GeIrSr2 (space group Amm2, orthorhombic) | DFT (PBEsol) | a-axis lattice constant: 4.298 Å | unit-cell parameter b: 4.690 Å | c: 10.80 Å
strontium molybdate (SrMoO4) (space group P2_1/c, monoclinic) | HSE06 hybrid DFT | a-axis lattice constant: 7.150 Å | unit-cell parameter b: 7.551 Å | c: 8.785 Å | density: 4.335 g cm⁻³ | mean distance to the closest neighbouring atom: 1.885 Å | ∠(a, c) of the conventional cell: 126.9 ° [measured: SrMoO4 (I41/a): density = 4.662 g/cm³ (298 K)]